First-principles data

orthorhombic Zr$_2$CrTi$_2$Mn (space group Cmcm) / MN15-L / average DOS within approximately ±0.4 eV of the Fermi level: 0.985 states/eV per atom